First-principles data

r2SCAN run on Ge at the Σ3 (111)[1-10] symmetric tilt grain boundary in bcc Mo, most stable interstitial site, one solute atom per 0.69 nm² (remark: this method missed its lab check) finished: energy of the segregated solute minus that of the solute on a substitutional site in bulk Mo = -0.36 eV